Simulation summary

[r2SCAN+rVV10] tetragonal (P42/nmc) ZrO2 with Mg on 6.25% of the cation sites and W on 6.25% of the cation sites, stress-free, one quasi-random Zr28Mg2W2O64 cell (remark: not checked against measurements; the tetragonal cell is distorted, and is tetragonal only on average): Hill bulk modulus, B_H = 166 GPa, G_H = 45 GPa
[r2SCAN+rVV10] P42/nmc tetragonal HfO2:(Y,H), Y on 6.25% of cation sites, H on 3.12% of anion sites, σ = 0, single SQS configuration, Hf30Y2O62H2 (remark: not checked against measurements): Hill bulk modulus, B_H = 184 GPa, G_H = 64 GPa
[r2SCAN+rVV10] ZrO2, tetragonal, S.G. P42/nmc, cation sites 9.38% Ga and 9.38% V, σ = 0, single SQS configuration, Zr26Ga3V3O64 (remark: not checked against measurements; the tetragonal cell is distorted, and is tetragonal only on average): Hill bulk modulus, B_H = 150 GPa, G_H = 52 GPa
[PBEsol] polar orthorhombic (Pca21) ZrO2 with Sr on 3.12% of the cation sites and Nb on 6.25% of the cation sites, stress-free, one quasi-random Zr29Nb2SrO64 cell (remark: not checked against measurements): Hill bulk modulus, B_H = 197 GPa, G_H = 99 GPa
[r2SCAN] polar orthorhombic (Pca21) HfO2 with V on 12.5% of the cation sites and N on 6.25% of the anion sites, stress-free, one quasi-random Hf28V4O60N4 cell (remark: not checked against measurements): Hill bulk modulus, B_H = 168 GPa, G_H = 81 GPa
[HSE06] polar Pca2₁ ZrO2 with cation-site fractions of 6.25% Ca and 12.5% Nb, σ = 0, single SQS configuration, Zr26Nb4Ca2O64 (remark: not checked against measurements): Hill bulk modulus, B_H = 182 GPa, G_H = 95 GPa
[r2SCAN+rVV10] polar Pca2₁ Hf0.75Zr0.25O2 containing Al on 6.25% of cation sites together with compensating O-site vacancies on 1.56% of O sites, σ = 0, single SQS configuration, Hf23Zr7Al2O63 (remark: not checked against measurements): Hill bulk modulus, B_H = 202 GPa, G_H = 93 GPa
[r2SCAN] polar Pca2₁ HfO2 with cation-site fractions of 12.5% Al and 6.25% Mo, σ = 0, single SQS configuration, Hf26Al4Mo2O64 (remark: not checked against measurements; uncertain, as one strain is very soft): Hill bulk modulus, B_H = 138 GPa, G_H = 72 GPa
[PBEsol] polar Pca2₁ HfO2 with cation-site fractions of 6.25% Al and 3.12% W, σ = 0, single SQS configuration, Hf29Al2WO64 (remark: not checked against measurements; uncertain, as one strain is very soft): Hill bulk modulus, B_H = 197 GPa, G_H = 103 GPa